Calculated properties

CoNi3Al3 in Imm2 by DFT-r2SCAN → N(E) within ~0.2 eV of EF 0.604 states/eV per atom, spin polarisation in the vicinity of the Fermi level -24.66 %, highest spin moment of any atom 1.626 Bohr magnetons
Fe1 Pt2 Ta1 (100) surface in I4/mmm, 5.7 Å film by DFT-r2SCAN → magnetic moment 0.76 μ_B/atom
Ba1 Sb2 Zn2 (11-20) surface in P-3m1, 9.1 Å film by DFT-HSE06 → computed energy band gap 1.22 eV
WTiC2 in P31m, Nb substituting for Ti (3-fold site), 1 in 9 by DFT (LDA) (remark: doubtful: it includes the strain energy of another functional's geometry) → energy of substitution -0.05 eV